Compound  Space group  Case  measured  Theory  Result
In2AsSb  P-4m2  -2.25% biaxial strain in the (100) plane, other dimensions held  -  r2SCAN meta-GGA  mean distance to the closest neighbouring atom 2.671 angstrom; shortest center-to-vertex distance in the As coordination polyhedron 2.636 angstrom; maximum first-shell As–neighbour separation r_max 2.650 angstrom
h-magnesium oxide  P63/mmc  biaxially strained by -2.4% in the (11-20) plane  unstrained MgO (magnesia, Fm-3m): band gap = 7.8 eV  GW (G0W0 from PBE)  calculated energy gap 5.65 eV
RuPdZnPb  P4mm  +0.8% biaxial strain in the (001) plane  -  r²SCAN+rVV10  DOS near E_F (about ±0.2 eV) 0.403 states/eV per atom; Fermi velocity averaged over the Fermi surface 5.077 10⁵ m/s; strain-induced change in total energy 1.445 meV per atom; half-trace of the in-plane stress tensor (compression negative) 1.741 GPa
BaYbPCl  R3m  -  -  MACE-MPA-0+D3(BJ) (machine-learned potential)  modulus of rigidity (Hill average) 22.02 GPa; isotropic Young's modulus in the Voigt–Reuss–Hill (VRH) scheme 54.30 GPa; second-order elastic constant C11 60.14 GPa; second-order elastic constant C12 19.49 GPa; second-order elastic constant C13 24.27 GPa; second-order elastic constant C33 48.75 GPa
chalcopyrite silver aluminum telluride  -  biaxially strained by +1.5% in the (001) plane  -  SevenNet-l3i5+D3(BJ) (machine-learned potential)  strain-induced change in total energy 1.345 meV per atom; half-trace of the in-plane stress tensor (compression negative) 0.477 GPa
ordered Na0.75Li0.25Br  P-43m  -  -  r2SCAN meta-GGA  ΔE_f -1.81 eV atom⁻¹
ordered MoS1.75Se0.25  P3m1  biaxially strained by -1.5% in the (0001) plane  -  PBE+D3(BJ)  calculated direct band gap 1.456 eV
Cd2Ni3Co3C2  P4mm  -  -  DFT-LDA  DOS near E_F (about ±0.2 eV) 0.711 states/eV per atom; maximum site-projected spin moment 0.000 μ_B; energy relative to the Pmmm ordering 4.767 meV per atom